Calculated properties

Within HSE06 hybrid DFT, As1 Cu3 (#221) is found to have a calculated energy band gap of 1.57 eV.
O2 S1 Zr3 (#194) was studied in GGA-PBEsol, where its DOS near E<sub>F</sub> (about ±0.4 eV) equals 0.491 states/eV per atom, its Voigt–Reuss–Hill shear modulus equals 81.76 GPa, its Hill-averaged Young's modulus equals 214.9 GPa, its elastic constant C<sub>11</sub> equals 261.0 GPa, its elastic constant C<sub>12</sub> equals 160.6 GPa and its elastic constant C<sub>13</sub> equals 149.6 GPa.